First-principles data

formula; system; theory; remark; avg. phonon-defect scattering rate (ΔM only, f = 1 THz) [ns⁻¹]
monoclinic Ga2O3; Ga-site Be, Ga tetrahedral site, q = -1, defect density 1e20 cm⁻³, without phonon–carrier scattering; PBEsol (partly with r2SCAN force constants) + T-matrix and Boltzmann transport; "the same calculation in r2SCAN missed its lab check on dopants that give free carriers; the change in the bonds probably reaches beyond the atoms calculated; the longest shear waves are probably too slow"; 0.065